DFT results

diamond cubic Si (space group Fd-3m), B on Si's site next to Te on Si's site, charge 0, spin 1/2, about Cs symmetry, nucleus: Si with 4 Si at 2.36 Å, 8.13 Å from the atom with the most spin / hybrid DFT (HSE06) (remark: the cell is far too small for this state; sensitive to the k-mesh; the isotropic part lacks core polarization) / isotropic HFCC of ²⁹Si: -18.5 MHz / A_dip(²⁹Si) (A∥ = A_iso + 2A_dip): -0.20 MHz
beta-silicon nitride, magnesium incorporated on the silicon sublattice neighboring carbon incorporated on the silicon sublattice, charge -1, spin 1/2, about C1 symmetry, nucleus: Si with 4 N at 1.68 to 1.75 Å, 3.24 Å from the atom with the most spin / hybrid DFT (HSE06) (remark: the isotropic part lacks core polarization) / isotropic HFCC of ²⁹Si: 11.4 MHz / A_dip(²⁹Si) (A∥ = A_iso + 2A_dip): -0.67 MHz
3C-silicon carbide, interstitial hydrogen neighboring phosphorus incorporated on the silicon sublattice, 3C polytype, charge +1, spin 1/2, about C3v symmetry, nucleus: Si with 4 C at 1.87 to 1.92 Å, 3.15 Å from the atom with the most spin, mean of 6 alike / r2SCAN on HSE06 geometries (remark: this charge is never the stable one; the isotropic part lacks core polarization) / isotropic HFCC of ²⁹Si: -8.26 MHz / A_dip(²⁹Si) (A∥ = A_iso + 2A_dip): -1.64 MHz
disilicon dinitride oxide (Si₂N₂O) (space group Cmc2₁), aluminum incorporated on the silicon sublattice neighboring aluminum incorporated on the silicon sublattice, charge -1, spin 1/2, about C1 symmetry, nucleus: Si with 1 O at 1.63 Å and 3 N at 1.71 to 1.73 Å, 4.33 Å from the atom with the most spin / PBEsol on HSE06 geometries (remark: the isotropic part lacks core polarization) / isotropic HFCC of ²⁹Si: -4.65 MHz / A_dip(²⁹Si) (A∥ = A_iso + 2A_dip): -0.62 MHz